Computed values

## H-transfer step from adsorbed Rh(CH$_2$CHCH$_2$)$_2$ to the Rh(100) surface, Rh(CH$_2$CHCH$_2$)$_2$* → Rh(CH$_2$CHCH$_2$)(CH$_2$CHCH)* + H*
rev-vdW-DF2 results
remark: this method missed its lab check
activation energy from the adsorbed reactant: 0.41 eV

## elementary step (CH$_3$)$_3$CNH$_2$* → CH$_3$C(CH$_2$)(CH$_3$)NH$_2$* + H* on CO-covered Mo(110) with 10.7 preadsorbed CO per nm², cell cross-section 1.12 nm^2
RPBE//rev-vdW-DF2 results
activation energy from the adsorbed reactant: 3.17 eV